DFT results

formula & system & theory & remark & segregation energy from a substitutional site in bulk NiAl (negative if bound) [eV] \\
\hline
substitutional Co on the Al site at the Σ3 (111)[1-10] symmetric tilt grain boundary of CsCl-type NiAl & solute replacing Al at 1.8 Å from the GB plane, coverage of 1 atom per 0.57 nm² & r2SCAN & not checked against measurements & -0.03 \\